First-principles data

At the RPBE on r²SCAN+rVV10 geometries level, Ta (single atom) / free-standing pristine 1L 1T-SnS2 (remark: the same calculation in r2SCAN+rVV10 missed its lab check; may not be converged; a lower state that displaces an atom of the sheet isn't counted) shows a binding energy (at its deepest site, against the free atom, positive if bound) of 8.48 eV.
At the r²SCAN-D4/SMD//B3LYP-D4 with no outer waters and a literature proton hydration energy level, the aqueous-phase ligand substitution step [HfCl(OH)5]²⁻ + H⁺ + Cl⁻ ⇄ [HfCl2(OH)4]²⁻ + H2O (remark: not checked against measurements, and ωB97M-V/SMD's mean absolute error on binding constants is 8.1 log units) shows a log10 of the equilibrium constant at 25 °C of 13.7.
According to HSE06 ΔSCF on r²SCAN+rVV10 geometries, a Mo atom (bonded to 2 O and 2 Cl, and to Ge of the surface) of intact adsorbed MoO2Cl2 on bare (100)-oriented germanium surface with asymmetric dimers in a primitive (2×2) pattern (coverage 0.78 per nm²) (remark: not checked against measurements; less sure, as electrons probably drifted into a level that the hole pulls down; less sure for a transition metal in a compound) has a core-level Mo 3d5/2 binding-energy shift (relative to Mo bonded to 2 O and 2 Cl in gaseous MoO2Cl2) of -4.36 eV.
According to rev-vdW-DF2, the reaction Rh(C2H4)2(Cp)* → Rh(cyclo[CCHCHCHCH])(C2H4)2* + H* on Rh(111) precovered with 3.8 NH per nm² (1.57 nm² cell) (remark: this method missed its lab check on clean surfaces' barriers; any barrier to entering the layer is left out) has an energy of the transition state relative to the gas-phase reactant of -0.32 eV.
According to transition-state theory on HSE06-D3(BJ)//r²SCAN+rVV10, the reaction C6H6N* + H* → aniline at a full inhibitor layer of aniline (bound by aniline + OH* → C6H6N* + H2O; 2.7 per nm²) on amorphous TiO2 with 4.1 OH per nm² (1.46 nm² cell) (remark: r2SCAN+rVV10 missed its lab check on layers' densities and losses; one patch of a glass that a learned potential made; the loss may only thin the layer) has a log10 of the net rate per site in s⁻¹, ignoring competing reactions (150 °C) of 0.4, a log10 of the net rate per site in s⁻¹, ignoring competing reactions (250 °C) of 3.8, a log10 of the net rate per site in s⁻¹, ignoring competing reactions (350 °C) of 6.1 and a log10 of the net rate per site in s⁻¹, ignoring competing reactions (450 °C) of 7.7.
At the PBEsol on rescaled r²SCAN geometries level, a freestanding NW (wire axis ∥ [110], D = 0.46 nm) of cobalt disilicide (CoSi2) in Fm-3m, No. 225 (5 atoms per repeat, as Co2Si3, 300 K, current along the wire) (remark: not checked against measurements; functionals differ widely on its moments; very sensitive to the Fermi level) shows a ballistic conductance of 2.97 G₀, a ballistic conductance per cross-sectional area of 1.38 ×10¹⁵ S/m², a ratio to the bulk's ballistic conductance per area of 1.72, a ratio to the bulk's conductivity (at the same constant relaxation time) of 1.22 and a share of the ballistic conductance in the majority spin channel of 41 %.
According to r2SCAN, a Σ = 21 (4-21) symmetrical tilt boundary about [11-2] in f.c.c. silver has a radius of the largest interstitial hole, to the nearest nucleus of 2.29 Å.
According to LAK on r²SCAN geometries, an In atom (neighbours O at 2.01, 2.05, 2.08, 2.30 and 2.34 Å; nearest metal Ga at 3.14 Å; 4.95 Å from the defect) at an O vacancy holding two H (charge +1; as two H on metals; the missing O was bonded to 1 Ga and 2 Zn; nearest metals Zn at 1.7 Å, Zn at 2.6 Å, Ga at 3.5 Å, Zn at 3.5 Å and Zn at 3.5 Å) in amorphous InGaZnO4 (remark: a learned potential made the glass; the isotropic part lacks core polarization; this form is never the stable one in HSE06) has an isotropic ¹¹⁵In hyperfine coupling of 13.2 MHz, a principal ¹¹⁵In hyperfine value (smallest in size) of 12.5 MHz, a principal ¹¹⁵In hyperfine value (middle in size) of 12.5 MHz and a principal ¹¹⁵In hyperfine value (largest in size) of 14.7 MHz.
At the r²SCAN-D4//ωB97X-D3(BJ) level, the gas-phase dissociative electron attachment e⁻ + Ir(C5Me5)(CO) → Ir(CO) + C5Me5⁻ (remark: not checked against measurements; a ground state's spin is unsure) shows a thermochemical threshold energy at 0 K of 2.16 eV.
According to PBE0-D3(BJ)//ωB97X-D3(BJ), gaseous InF3(CO) (name: carbonyltrifluoroindium) (remark: not checked against measurements; the ion is at best metastable) has an adiabatic electron affinity of 2.17 eV and an anion vertical detachment energy of 3.34 eV.
At the r2SCAN level, an In atom (bonded to 5 O; 3.42 Å from the defect) at an O vacancy (charge +2; the missing O was bonded to 3 In; nearest metals In at 1.7 Å, In at 2.3 Å, In at 2.4 Å, In at 3.1 Å and In at 3.3 Å) in amorphous In-Ga-Zn oxide (In:Ga:Zn = 10:1:1) (remark: such values missed their lab check, which had only other elements; a learned potential made the glass; includes a lasting rearrangement of the glass) shows a quadrupole coupling C_Q of ¹¹⁵In of 132 MHz and a field-gradient asymmetry η of 0.88.
At the optB88-vdW//r²SCAN+rVV10 level, the reaction EtOH → C2H5O* + H* (by C-H scission; EtOH = ethanol) on pristine W(110) (1.13 nm² cell) (remark: r2SCAN+rVV10 missed its lab check on barriers) shows an activation barrier (from the adsorbed state) of 0.78 eV and a transition-state energy (relative to the separated reactants) of -0.22 eV.
According to PBEsol, aluminum atoms randomly occupying iridium lattice sites in IrAl in Pm-3m, No. 221 (6.1 per 100 lattice sites, or 12% of the Ir sites) has a shortest distance from Ir to the nearest Ir of 2.96 Å, a shortest distance from Ir to the nearest Al of 2.51 Å and a shortest distance from Al to the nearest Al of 2.60 Å.
According to RPBE, H trapped at a vacancy in Co in P63/mmc (ferromagnetic, H next to 5 Co) has a shortest H-Co distance of 1.79 Å and a distance of H from the nearest ideal Co site (a vacated one) of 1.62 Å.
At the r²SCAN with semicore states level, an In atom (bonded to 6 O at 2.15 to 2.22 Å) in amorphous In-Zn oxide (In:Zn = 1:3) (defect-free, quenched sample 1) (remark: such values missed their lab check, which had only other elements; a learned potential made the glass) shows a quadrupole coupling C_Q of ¹¹⁵In of 77 MHz.
At the harmonic transition-state theory on r²SCAN+rVV10//rev-vdW-DF2 level, SiBr2I2* → SiBr2I* + I* on the Si-terminated C54-TiSi2(111) surface (remark: the same calculation in rev-vdW-DF2 missed its lab check on barriers) shows a log10 of the forward rate constant in s⁻¹ (200 °C) of 10.1, a log10 of the forward rate constant in s⁻¹ (300 °C) of 10.7, a log10 of the forward rate constant in s⁻¹ (400 °C) of 11.0, a log10 of the backward rate constant in s⁻¹ (300 °C, per site at unit coverages) of 0.0 and a log10 of the reaction probability per collision from the gas (300 °C) of -1.7.
According to PBE0-D3(BJ)//ωB97X-D3(BJ), an intermediate of the gas-phase oxidative addition Ir(EtCp) + CH4 → IrH(EtCp)(CH3) (triplet, with both the old and the new bonds) (remark: not checked against measurements; strong spin-orbit coupling is left out) has an enthalpy at 298 K relative to the separated reactants of -78.3 kJ/mol.
According to r²SCAN ΔSCF on r²SCAN+rVV10 geometries, a surface Ru atom (bonded to H, 6 Al and 4 Ru, and to C of the adsorbate; 0.1 Å above the adsorbate-free surface's top heavy atom) beside intact adsorbed pyridine on bare RuAl(110) (coverage 1.00 per nm²) (remark: its lab check passed, but had no case like this) has a core-level Ru 3d5/2 binding-energy shift (relative to the substrate's own line) of 0.11 eV, an initial-state part of the Ru 3d5/2 shift (relative to the substrate's own line) of 0.16 eV and a final-state (screening) part of the Ru 3d5/2 shift (relative to the substrate's own line) of -0.05 eV.
At the LAK on r²SCAN geometries level, an O atom (bonded to 3 In; 3.20 Å from the defect) at an O vacancy (charge +2; the missing O was bonded to 2 In and 1 Ga; nearest metals In at 2.2 Å, Ga at 2.3 Å, In at 2.6 Å, In at 3.0 Å and Ga at 3.4 Å) in amorphous indium gallium zinc oxide with an atomic ratio of In:Ga:Zn = 3:2:1 (remark: such values missed their lab check; a learned potential made the glass; the sign means little, as η is near 1) shows a quadrupole coupling C_Q of ¹⁷O of -4.44 MHz.
According to CCSD(T)//PBE0-D3(BJ), the gas-phase reaction P(iPr)3 → PH(iPr)2 + propene (remark: not checked against measurements) has a reaction enthalpy at 298 K of 87.7 kJ/mol.
According to transition-state theory on r²SCAN+rVV10, the reaction OH* + BuSH → SBu* + H2O (BuSH = butanethiol) on amorphous MoO3 with 4.1 OH/nm² (model of the native oxide on Mo) (1.46 nm² cell, gas at 10 Pa) (remark: this method missed its lab check on sticking probabilities; one patch of a glass that a learned potential made; with estimated vibrations) has a log10 of the net rate per site in s⁻¹, ignoring competing reactions (150 °C) of -12.1, a log10 of the net rate per site in s⁻¹, ignoring competing reactions (250 °C) of -9.3, a log10 of the net rate per site in s⁻¹, ignoring competing reactions (350 °C) of -7.4 and a log10 of the net rate per site in s⁻¹, ignoring competing reactions (450 °C) of -6.0.
At the transition-state theory on RPBE with PBEsol's prefactor level, one adsorbed Ir atom at an A-type step (square microfacet) of Ir(111) with an alternating Ir–Co step edge (remark: the same calculation in r2SCAN+rVV10 missed its lab check on barriers; the adatom is metastable, as it's lower once it enters or rearranges the surface; the added element's arrangement is assumed) shows a rate per path of hopping along the step's foot (25 °C) of 2e-10 s⁻¹, a rate per path of hopping along the step's foot (100 °C) of 6.3e-06 s⁻¹, a rate per path of hopping along the step's foot (250 °C) of 0.85 s⁻¹ and a rate per path of hopping along the step's foot (400 °C) of 590 s⁻¹.
According to PBEsol ΔSCF on r²SCAN+rVV10 geometries, an N atom (in C2H6N; bonded to 2 C, and to Si of the surface; N-C 1.46 Å, N-surface Si 1.71 Å) of reacted Sn(NMe2)4 (split into C4H12Cl2N2Sn (with Cl2 from the slab, with no bond to the surface) and 2 × C2H6N (on Si)) on Cl-covered Si(100)-p(2×1) with all dimers doubly occupied (one Cl per dimer Si) (coverage 0.85 per nm²) (remark: its lab check passed, but had no case like this; other products may be lower) has a core-level N 1s binding energy (from the vacuum level of the adsorbate-free surface, calibrated to one measured line) of 403.42 eV.
At the RPBE//r²SCAN+rVV10 level, the reaction SiHCl3(g) → SiHCl2* + Cl* (dissociative adsorption) at the two atoms of one dimer (bare Si and bare Si) on Si(001)-(2×1):H with one P atom immediately below the reaction site, which is itself not part of the H coverage (2.36 nm² cell) (remark: r2SCAN+rVV10 missed its lab check on barriers) shows an activation barrier (from the adsorbed state) of 0.53 eV, a transition-state energy (relative to the separated reactants) of 0.80 eV, a reverse barrier of 1.42 eV and an overall barrier (largest rise from any state to a later one) of 0.80 eV.